Crystal	Functional	Remark	Result
Fm-3m Pd(100) on Cmcm InVO4(010), fit 2	r2SCAN+rVV10 with HSE06 band edges	this method failed a lab check: a barrier's change between two metals on one substrate	electron barrier 1.87 eV; hole barrier 2.78 eV
a-Ca$_2$Sc$_2$O$_5$/GaN	r2SCAN with hybrid band edges	a learned potential made the glass; this method failed a lab check: barrier for electrons	electron barrier 1.50 eV
Fm-3m Rh(100) on R-3m MgCN2(01-12)	r2SCAN+rVV10 with HSE06 band edges	this method failed a lab check: a barrier's change between two metals on one substrate	electron barrier 2.55 eV; hole barrier 2.48 eV
Pt (110)/Na$_2$S (110) interface, fit 3	r2SCAN+rVV10 with HSE06 band edges	this method failed a lab check: a barrier's change between two metals on one substrate	electron barrier 0.885 eV; hole barrier 2.70 eV
CoSi on top of Ga$_2$AsSb (110)	r2SCAN with HSE06 band edges	this method failed a lab check: a barrier's change between two contacts on one III–V crystal; this method failed a lab check: a barrier's change between two nitrides or other such compounds on Si or Ge	electron barrier 0.135 eV; hole barrier 0.276 eV
PtCoO$_2$ (11$\bar{2}$0)/MgSb$_2$O$_6$ (100) interface	r2SCAN+rVV10 with HSE06 band edges	this method failed a lab check: a barrier's change between two metals on one substrate	electron barrier 0.819 eV; hole barrier 2.45 eV
Fm-3m Au(110) on P63/mmc Mg3BN3(10-12)	r2SCAN+rVV10 with HSE06 band edges	this method failed a lab check: a barrier's change between two metals on one substrate	electron barrier 1.67 eV; hole barrier 0.905 eV
TaGe$_2$ (10$\bar{1}$1)/YTaO$_4$ (001) interface	r2SCAN+rVV10 with HSE06 band edges	this method failed a lab check: a barrier's change between two metals on one substrate	electron barrier 1.79 eV; hole barrier 3.85 eV
Pt$_2$Si (100)/cubic CdSe (100) interface	r2SCAN+rVV10 with HSE06 band edges	this method failed a lab check: a barrier's change between two metals on one substrate	electron barrier 0.391 eV; hole barrier 0.999 eV
ScSi (111)/cubic C (110) interface	r2SCAN+rVV10 with HSE06 band edges	this method failed a lab check: a barrier's change between two metals on one substrate	electron barrier 4.10 eV; hole barrier 1.21 eV
Eu on top of AlSb (001)	r2SCAN with HSE06 band edges	this method failed a lab check: a barrier's change between two contacts on one III–V crystal; this method failed a lab check: a barrier's change between two nitrides or other such compounds on Si or Ge	electron barrier 0.594 eV; hole barrier 0.977 eV
ScPt (110)/CaO (100) interface	r2SCAN+rVV10 with HSE06 band edges	this method failed a lab check: a barrier's change between two metals on one substrate	electron barrier 1.35 eV; hole barrier 3.96 eV
MgAg (100)/SrN$_2$O$_6$ (100) interface	r2SCAN+rVV10 with HSE06 band edges	this method failed a lab check: a barrier's change between two metals on one substrate	electron barrier 0.895 eV; hole barrier 4.89 eV
TaS$_2$ (0001)/BaSnO$_3$ (110) interface, fit 2	r2SCAN+rVV10 with HSE06 band edges	this method failed a lab check: a barrier's change between two metals on one substrate	electron barrier -0.400 eV; hole barrier 2.98 eV
CoSn$_2$ (100)/CuAlSe$_2$ (101) interface	r2SCAN+rVV10 with HSE06 band edges	this method failed a lab check: a barrier's change between two metals on one substrate	electron barrier 1.13 eV; hole barrier 1.18 eV
I4/mmm Gd2BiO2(001) on F-43m ZnSe(110)	r2SCAN+rVV10 with HSE06 band edges	this method failed a lab check: a barrier's change between two metals on one substrate; 4f levels left out	electron barrier -0.00963 eV; hole barrier 2.35 eV
Im-3m Ta(111) on P63/mmc K3Sb(10-10)	r2SCAN+rVV10 with HSE06 band edges	this method failed a lab check: a barrier's change between two metals on one substrate	electron barrier -0.0855 eV; hole barrier 0.954 eV
tetragonal MoO$_2$ (100)/hexagonal ZnS (10$\bar{1}$0) [4H polytype] interface	r2SCAN+rVV10 with HSE06 band edges	this method failed a lab check: a barrier's change between two metals on one substrate	electron barrier 2.37 eV; hole barrier 1.07 eV
FePt (001)/BeS (110) interface	r2SCAN+rVV10 with HSE06 band edges	this method failed a lab check: a barrier's change between two metals on one substrate	electron barrier 1.49 eV; hole barrier 2.59 eV
HfRu (110)/RbO (011) interface	r2SCAN+rVV10 with HSE06 band edges	this method failed a lab check: a barrier's change between two metals on one substrate	electron barrier 1.40 eV; hole barrier 2.10 eV
HfN (100)/GaAs (110) interface	r2SCAN+rVV10 with HSE06 band edges	this method failed a lab check: a barrier's change between two metals on one substrate	electron barrier 1.21 eV; hole barrier 0.0975 eV
Ir (001) coating on Ti-ended PbTiO$_3$ (100)	r2SCAN+rVV10 with HSE06 band edges	-	electron barrier 0.997 eV
P63/mmc Ta4AlC3(0001) on F-43m ZnSe(110)	r2SCAN+rVV10 with HSE06 band edges	this method failed a lab check: a barrier's change between two metals on one substrate	electron barrier 0.0216 eV; hole barrier 2.32 eV
Fm-3m Ag(100) on I41/a BaWO4(001)	r2SCAN+rVV10 with HSE06 band edges	this method failed a lab check: a barrier's change between two metals on one substrate	electron barrier 1.72 eV; hole barrier 4.50 eV
NbAu$_2$ (10$\bar{1}$0)/CaO (100) interface, fit 2	r2SCAN+rVV10 with HSE06 band edges	this method failed a lab check: a barrier's change between two metals on one substrate	electron barrier 1.24 eV; hole barrier 4.08 eV
monolayer GeSe/W (110) interface	r2SCAN+rVV10 with HSE06 band edges	the sheet didn't stay whole; this method failed a lab check: a barrier's change between two contacts, against spectra	electron barrier 0.841 eV; hole barrier 1.03 eV
I4/mmm HfH2(101) on Fdd2 Ag2O3(010)	r2SCAN+rVV10 with HSE06 band edges	this method failed a lab check: a barrier's change between two metals on one substrate	electron barrier 0.368 eV; hole barrier 1.33 eV
a-Al$_{0.8}$Ge$_{0.2}$O$_{1.6}$/GaN	r2SCAN with hybrid band edges	a learned potential made the glass; this method failed a lab check: barrier for electrons	electron barrier 2.36 eV
P21/c MoO2(100) on Cmc21 Si2N2O(010), fit 3	r2SCAN+rVV10 with HSE06 band edges	this method failed a lab check: a barrier's change between two metals on one substrate	electron barrier 4.68 eV; hole barrier 1.97 eV
MnSi on Ge(001)	r2SCAN with HSE06 band edges	-	electron barrier 0.515 eV; hole barrier 0.138 eV
I4/mmm In(101) on Pnma Ca3SiO(110)	r2SCAN+rVV10 with HSE06 band edges	this method failed a lab check: a barrier's change between two metals on one substrate	electron barrier 0.765 eV; hole barrier -0.212 eV
HfH$_2$ (112)/TiNb$_3$O$_6$ (11$\bar{2}$0) interface	r2SCAN+rVV10 with HSE06 band edges	this method failed a lab check: a barrier's change between two metals on one substrate	electron barrier 0.464 eV; hole barrier 0.884 eV